Simulation summary

Crystal, Case, Theory, Remark, ⁷¹Ga NMR quadrupolar coupling parameter C_Q [MHz], Electric-field-gradient (EFG) asymmetry η
"amorphous mixed oxide of indium, gallium and zinc in the atomic proportions 1:2:1", "Ga atom (bonded to 5 O; 3.77 Å from the defect) at an O vacancy (charge 0; the missing O was bonded to 1 In, 2 Ga and 1 Zn; nearest metals Ga at 1.6 Å, In at 1.7 Å, Ga at 2.5 Å, Zn at 2.6 Å and In at 3.8 Å)", r²SCAN, such values missed their lab check; a learned potential made the glass, -13.7, 0.58